According to DFT (r2SCAN), Ru2MoV (P4/mmm, No. 123) has an ω_p of 5.02 eV, a root mean square (RMS) electron velocity on the Fermi surface of 5.05 ×10⁵ m/s, a product of resistivity and mean free path of 11.3 ×10⁻¹⁶ Ω m², a minimum unscreened plasma frequency of 3.57 eV, a largest intraband plasma frequency of 5.61 eV and a product of resistivity and electron mean free path along the most favourable axis of 9.24 ×10⁻¹⁶ Ω m².